DFT results

- Ru(acac)3 on the H-covered Ru(0001) surface (H coverage 7.5 nm⁻²), 1.59 nm² cell, acac: acetylacetonate: rev-vdW-DF2 shortest interfacial C–Ru bond, adsorbate C to surface Ru 2.21 Å, shortest interfacial O–Ru bond, adsorbate O to surface Ru 2.00 Å, maximum C–C bond distance in the adsorbate 1.52 Å, maximum Ru–O bond distance in the adsorbate 2.11 Å, maximum C–O bond distance in the adsorbate 1.41 Å